Simulation summary

According to HSE06 hybrid DFT, Ti4V2C3 in P31m (remark: without LO-TO splitting) has an ω_max(Γ) of 696 cm^-1.